Simulation summary

clean Si(001)-2×1, reaction B2H6(g) → BH3* + BH3* (dissociative adsorption; the two halves go to opposite ends of two neighbouring dimers) at whichever two nearby dimer atoms give the lowest path (bare Si and bare Si), 2.36 nm² cell; transition-state theory on r2SCAN+rVV10 (remark: this method missed its lab check on barriers); log₁₀ of the first-order rate constant for crossing the barrier from an intermediate, in s⁻¹, at 800 °C: 9.9; log₁₀ of the first-order rate constant for crossing the barrier from an intermediate, in s⁻¹, at 1000 °C: 10.5